* BaAu2HfSe4 (barium gold hafnium selenide) (I222): DFT (PBEsol) volume 27.6 Å^3/atom
* Pt-In compound PtIn7 (Fm-3m): rMS-RPBEl density of states N(E) averaged over approximately EF ± 0.2 eV 0.501 states/eV per atom